{"formula": "NaLaOSe", "sg": "R3m", "case": "(11-20) surface, 6.0 Å film", "xc": "HSE06@PBE", "electron affinity χ [eV]": 2.2}